First-principles data

clean RuO₂(110) surface, ordered monolayer of the carboxylic acid C13H26O2 (R-COOH → RCOO* + H*, R = dodecyl, H* on a surface anion), Γ = 2.55 molecules nm⁻², 1/cell; rev-vdW-DF2 (remark: not checked against measurements; r2SCAN+rVV10's magnetism here may be an artefact; without spin, though the layer may be magnetic); SAM formation energy per molecule vs the unfunctionalized surface and gas-phase precursor (negative if exothermic) -3.59 eV; grafting energy per unit area from the vapour onto the ungrafted surface (negative = favourable) -9.1 eV/nm²
amorphous GeSe2, reaction Ge-Se + NH3 → Ge-NH2 + H-Se of one molecule with one Ge-Se bond, at one 2.4 Å bond picked for a low product, with the attacked Ge bonded to 4 Se, and the leaving Se to 1 Se and 1 Ge at an angle of 108° to the bond; r²SCAN+rVV10 (remark: a learned potential made the glass); ΔZPE of the pre-reaction complex (vs. free molecule + bare glass) 0.11 eV; zero-point energy correction to the reaction energy (relative to the free gas and the empty glass) -0.02 eV
normal spinel magnesium aluminum oxide, Ru at an interstitial site (Ruᵢ); DD-RSH-CAM; shortest Ru–O bond length, q = -2 2.06 Å
isolated Nb adatom on graphene, unreacted with the surface; r²SCAN+rVV10 (remark: this method missed its lab check); binding energy relative to the free atom (positive = bound) 1.30 eV
monoclinic ZrO2 in P21/c, Ca on Zr's site next to Ti on Zr's site, charge -1, spin 1/2, about C1 symmetry, nucleus: O with 1 Ti at 1.86 Å, 1 Zr at 2.14 Å and 1 Ca at 2.56 Å, 2.17 Å from the atom with the most spin; HSE (remark: this charge is never the stable one); net p-electron spin within the atom's projector augmented-wave sphere 0.335 electrons
reaction Ta((CH3)3CN)(N(CH3)2)2(NH2)* → Ta((CH3)3CN)(N(CH3)2)2(NH)* + H* on N-terminated ε-TaN(10-11); harmonic transition-state theory on rev-vdW-DF2 (remark: this method missed its lab check on barriers); lg(k_fwd/s⁻¹) at 200 °C 3.5; lg(k_fwd/s⁻¹) at 300 °C 5.2; lg(k_fwd/s⁻¹) at 400 °C 6.4
gas-phase ion-pair formation e⁻ + Sn(OH)(iPr-amd) → Sn(iPr-amd)⁺ + OH⁻ + e⁻, iPr-amd: N,N'-diisopropylacetamidinato; r²SCAN-D4//ωB97X-D3(BJ) (remark: not checked against measurements); Eth (thermochemical, 0 K) 7.84 eV
hafnium zirconate in Pc, C-Mg pair (C_O–Mg_Hf), polar orthorhombic phase, Hf and Zr in alternate (001) planes, charge +1, spin 1/2, on the O site with 2 Hf and 1 Zr at a mean 2.11 Å, about C1 symmetry, nucleus: O with 1 C at 1.41 Å, 2 Zr at 2.17 to 2.34 Å and 1 Mg at 2.31 Å, 1.41 Å from the atom with the most spin; r²SCAN on HSE06 geometries (remark: this charge is never the stable one); ¹⁷O quadrupole coupling constant -7.61 MHz; atomic spin population (Voronoi partitioning) 0.079 electrons
ionizing electron–TiF₄(PH₃) collision in the gas phase that yields the TiF₄ cation, a neutral PH₃ fragment and 2 free electrons; CCSD(T)//ωB97X-D3(BJ) (remark: not checked against measurements; some of this molecule's thresholds have a large triples correction); Eth (thermochemical, 0 K) 14.70 eV
reaction Ni(EtCp)* → Ni* + (EtCp)* on Al-terminated Ni2Al3(10-11); RPBE//rev-vdW-DF2 (remark: this method puts whole depositions too far uphill); surface reaction energy ΔE, each adsorbate in its own cell 0.89 eV
wurtzite AlN in P63mc, vanadium (V, which isn't a vacancy) on Al's site, charge 0, spin 1, about C3v symmetry; PBEsol on HSE06 geometries; total aluminum spin population 0.10 electrons; total nitrogen spin population 0.13 electrons; total vanadium spin population 1.77 electrons
Pca2_1 HfO₂ (101) slab in vacuum (8 cation layers), c-axis polarization, 4 H₂O added to each side of the slab, in-plane cell area 36 Å²; r²SCAN+rVV10 (remark: the same calculation in HSE06 missed its lab check; it may have no barrier to the lower form; some molecules are loosely bound and turn easily; sensitive to the arrangement of H; only metastable; the k-mesh can miss a band edge); ionisation potential from the bulk valence band maximum at the negatively polarised face 6.85 eV
gaseous GeH3(OtBu), name: (tert-butoxy)germane; G0W0@ωB97X-D3(BJ)//ωB97X-D3(BJ); ionization energy of occupied level 7, counted from the highest, degenerate levels grouped 13.3 eV; ionization energy of occupied level 8, counted from the highest, degenerate levels grouped 14.2 eV; ionization energy of occupied level 9, counted from the highest, degenerate levels grouped 15.5 eV; ionization energy of occupied level 10, counted from the highest, degenerate levels grouped 15.9 eV; ionization energy of occupied level 11, counted from the highest, degenerate levels grouped 17.6 eV; ionization energy of occupied level 12, counted from the highest, degenerate levels grouped 19.4 eV
antipolar o-Hf₀.₅Zr₀.₅O₂ (Pbca) with 3.12% Sr cation substitution compensated by 1.56% vacancies on the O sublattice, +1% biaxial strain relative to the polar phase's (111) plane, lowest-energy orientation for this phase, one Zr₁₆Hf₁₅SrO₆₃ SQS cell; HSE06 on r²SCAN+rVV10 geometries (remark: not checked against measurements); ΔE_HOMO relative to the polar Pca2_1 film, aligned at the anions -0.08 eV; anion-aligned conduction band edge, with the polar Pca21 film's conduction band edge as zero 0.27 eV
Ru(PF₃)* dissociation to Ru* + PF₃* over Al/Ru-terminated RuAl(110); optB88-vdW//rev-vdW-DF2 (remark: this method puts whole depositions too far uphill); surface reaction energy ΔE, each adsorbate in its own cell -0.55 eV
isolated W adatom on C11b-phase WSi₂(101) with Si surface termination, ideal bulk truncation, energetically most favorable termination; r²SCAN (remark: not checked against measurements; uses lower magnetic states in which it wasn't relaxed; this ideal face wouldn't be stable in equilibrium); Vineyard prefactor for hopping along [010] 8.6 THz; magnitude of the imaginary phonon frequency at the diffusion saddle point, along [010] 1.8 THz